Computed values

Calculations on the reaction Ge (second layer) + Si (top layer) → Ge (top layer) + Si (second layer) (direct exchange between the top two layers; the two bonded atoms swap places directly, with no adatom or vacancy to help) on H-terminated Si(001)-(2×1) under −3.0% in-plane strain (A = 2.22 nm² per surface cell) with RPBE//r²SCAN+rVV10 (remark: not checked against measurements) yield a forward reaction barrier, Ea,fwd of 2.98 eV and an Ea,rev of 2.92 eV.

Calculations on the etch step (*Si)GeCl3 + HCl(g) → *SiH + GeCl4(g) (HCl breaking the last Ge-Si back bond; once the site has reacted with 2 Cl2; Ge in place of the reacting Si atom) on (2×1) Si(100) with Cl on every dimer atom, one each (surface area of 1.18 nm² per cell) with r²SCAN+rVV10 (remark: this method missed its lab check on barriers; includes the strain of a crowded layer) yield a forward barrier measured from an intermediate of 0.61 eV, a relative energy of the transition state, with the separated reactants as zero of 0.09 eV and a reverse reaction barrier with the products still adsorbed of 2.60 eV.

With HSE06-D3(BJ)//r²SCAN+rVV10, we obtain for the reaction O-H* + GaMe3 → O-GaMe2* + CH4 (first ligand exchange) on a-SiO2 surface with an areal OH density of 4.1 × 10¹⁴ cm⁻² (in-plane supercell area of 1.45 nm²) (remark: r2SCAN+rVV10 missed its lab check on barriers; one patch of a glass that a learned potential made) an E_act (adsorbed reactants → TS) of 0.37 eV, an energy of the activated complex with the isolated reactants taken as zero of -0.38 eV, an E(TS) − E(adsorbed products) of 1.33 eV and a largest energy rise from any state to any later state along the reaction coordinate, including product desorption of 0.37 eV.

Calculations on the etch step Br2(g) → Br (on 1 Al) + Br (on 1 O) (Br2 breaking its Br-Br bond) on bare α-Al2O3(0001) (1.37 nm² cell) with rev-vdW-DF2//r²SCAN+rVV10 (remark: not checked against measurements) yield an E_act (adsorbed reactants → TS) of 0.40 eV, a transition-state energy minus the sum of the isolated reactant energies of -0.37 eV and a reverse barrier (from the adsorbed state) of 0.41 eV.

With HSE06-D3(BJ)//r²SCAN+rVV10, we obtain for the reaction N-H* + Hf(OtBu)4 → N-Hf(OtBu)3* + tBuOH (Hf(OtBu)4 = tetrakis(tert-butoxo)hafnium) at a full inhibitor layer of butanal (bound by butanal → C4H8O*; 0.9 per nm²) on amorphous Si3N4 with 4.3 NH2 and 4.3 NH per nm² (1.16 nm² cell) (remark: not checked against measurements; an unconfirmed saddle; crowded by its periodic images; its edge-sharing tetrahedra may be unusually reactive; one patch of a glass that a learned potential made; the slab has a lower form) a surface reaction barrier starting from the adsorbed state of 0.71 eV.

With PBE0-D3(BJ) on r²SCAN+rVV10 geometries, we obtain for the reaction Si-O + HF → Si-F + H-O of one molecule with one Si-O bond in P2O5-SiO2 glass with an atomic ratio Si:P of 8:1 (model composition Si32P4O74) (via the lowest-energy TS located among the bonds studied) (remark: barely checked against measurements; the glass is a bond-switching model; probably about 0.2 eV too low, to judge by coupled cluster on molecules; the molecule may have easier ways to react) an activation energy Ea from the lowest-energy pre-reaction state at the bond of 0.96 eV.